DFT results

Formula & Case & Theory & Remark & Result \\
\hline
gaseous MoO2Br & name: bromodioxomolybdenum & ωB97M-V//ωB97X-D3(BJ) & not checked against measurements; spin-contaminated & EA_vert 2.28 eV \\
gaseous ReI5 & name: rhenium pentaiodide & PBE0-D3(BJ)//ωB97X-D3(BJ) & not checked against measurements; probably a little low, as the bonds to iodine come out too short & EA_vert 3.14 eV \\
gaseous MoSCl & name: chlorosulfidomolybdenum & CCSD(T)//ωB97X-D3(BJ) & not checked against measurements & EA_vert 1.67 eV; adiabatic electron affinity 1.92 eV; vertical photodetachment energy of the anion 2.08 eV \\
gaseous InH2I & name: dihydridoiodoindium & ωB97M-V//ωB97X-D3(BJ) & not checked against measurements; probably a little low, as the bonds to iodine come out too short & EA_vert 0.51 eV; vertical photodetachment energy of the anion 2.01 eV \\
gaseous CrOF4 & name: tetrafluorooxochromium & B2GP-PLYP-D3(BJ)//ωB97X-D3(BJ) & not checked against measurements & EA_vert 4.02 eV \\
gaseous OsI & name: osmium monoiodide & B2GP-PLYP-D3(BJ)//ωB97X-D3(BJ) & not checked against measurements; includes a large, rough spin-orbit shift; not a one-electron transition, so may not be a spectrum's first strong band; probably a little low, as the bonds to iodine come out too short & EA_vert 1.71 eV; vertical photodetachment energy of the anion 2.04 eV \\
gaseous MnCl(CO)3 & name: tricarbonylchloromanganese & ωB97M-V//ωB97X-D3(BJ) & not checked against measurements & EA_vert 1.58 eV; adiabatic electron affinity 1.88 eV \\
gaseous GeCl3I & name: trichloroiodogermane & CCSD(T)//ωB97X-D3(BJ) & not checked against measurements; probably a little low, as the bonds to iodine come out too short & EA_vert 0.98 eV; vertical photodetachment energy of the anion 3.27 eV \\
gaseous HfH & name: hafnium monohydride & B2GP-PLYP-D3(BJ)//ωB97X-D3(BJ) & not checked against measurements & EA_vert 0.24 eV; adiabatic electron affinity 0.23 eV \\
gaseous NiMe2 & name: dimethylnickel & PBE0-D3(BJ)//ωB97X-D3(BJ) & not checked against measurements; the double hybrid and the other functionals disagree; a ground state's spin is unsure & EA_vert 1.08 eV \\
gaseous CoFCl & name: chlorofluorocobalt & B2GP-PLYP-D3(BJ)//ωB97X-D3(BJ) & not checked against measurements; spin-contaminated & EA_vert 2.10 eV; adiabatic electron affinity 2.12 eV; vertical photodetachment energy of the anion 2.20 eV \\
gaseous Ni(PH3) & name: (phosphine)nickel & ωB97M-V//ωB97X-D3(BJ) & not checked against measurements; the double hybrid and the other functionals disagree & EA_vert 0.02 eV; adiabatic electron affinity 0.39 eV \\
gaseous AsI & name: arsenic monoiodide & r²SCAN-D4//ωB97X-D3(BJ) & not checked against measurements; probably a little low, as the bonds to iodine come out too short & EA_vert 1.31 eV; vertical photodetachment energy of the anion 1.46 eV \\
gaseous CoI2 & name: cobalt diiodide & CCSD(T)//ωB97X-D3(BJ) & not checked against measurements; probably a little low, as the bonds to iodine come out too short & EA_vert 2.76 eV; vertical photodetachment energy of the anion 2.85 eV \\
gaseous Mn(EtCp) & name: (ethylcyclopentadienyl)manganese & CCSD(T)//ωB97X-D3(BJ) & not checked against measurements & EA_vert 0.54 eV; adiabatic electron affinity 0.65 eV; vertical photodetachment energy of the anion 1.33 eV \\
gaseous WH & name: tungsten monohydride & B2GP-PLYP-D3(BJ)//ωB97X-D3(BJ) & not checked against measurements; includes a large, rough spin-orbit shift; spin-contaminated & EA_vert 0.83 eV; adiabatic electron affinity 0.84 eV; vertical photodetachment energy of the anion 0.86 eV \\